Simulation summary

formula & symmetry & case & functional & result & expt. \\
\hline
Si & Pm-3m & +1% biaxial strain in the (111) plane & PW91 & DOS within ~0.2 eV of E$_F$ 0.438 states/eV per atom; average electron speed at the Fermi level 12.85 10⁵ m/s & - \\
Pt2AuAg & P2/m & +5.4% shear strain between [010] and [001] & DFT-PBEsol & DOS within ~0.2 eV of E$_F$ 0.500 states/eV per atom; strain energy 7.560 meV atom⁻¹; shear stress component 2.830 GPa & - \\
alpha-CsCrCl$_3$ & - & ferromagnetic (0001) sheets with alternating magnetization & DFT (LDA) & DOS within ~0.2 eV of E$_F$ 1.050 states/eV per atom; largest local spin magnetic moment μ$_{spin}$ 3.488 μ_B & CsCrCl3 (phase not stated): ordered moment 3.2 μB (for Cr, neutron diffraction) \\
Bi & Im-3m & - & DFT-PBE & DOS within ~0.2 eV of E$_F$ 0.678 states/eV per atom; average electron speed at the Fermi level 13.14 10⁵ m/s & - \\